First-principles data

alpha-GaN, Mn(Ga)–N(i) complex, charge 0, spin 5/2, about C1 symmetry, nucleus: Ga with 4 N at 1.91 to 1.96 Å, 3.38 Å from the atom with the most spin by HSE (remark: a state with opposed spins is lower; not HSE06's ground state; the isotropic part lacks core polarization) → isotropic ⁶⁹Ga hyperfine coupling a 35.1 MHz, axial ⁶⁹Ga hyperfine coupling b (A∥ = a + 2b) 4.64 MHz